{"compound": "product complex of the gas-phase reaction Al(CH3CH(CH3)O)(CH3)2 + Si(OCH3)(OSiH3)3 → Al(CH3CH(CH3)O)(CH3O)(CH3) + Si(CH3)(OSiH3)3", "system": "singlet; second reactant: a molecular model of a methoxy group; surface modeled: silica", "method": "ωB97X-D3(BJ)", "S_rel (298 K, 1 bar, separated reactants as zero) [J/(mol K)]": -260.2, "r_Al–O (extra reactant–reactant bond) [Å]": 1.87, "Mayer bond order of the additional Al–O bond between the two reactants": 0.60, "r_O–Si (extra reactant–reactant bond) [Å]": 1.93, "Mayer bond order of the additional O–Si bond between the two reactants": 0.56, "total Hirshfeld charge of the reactant 1 fragment [e]": 0.28}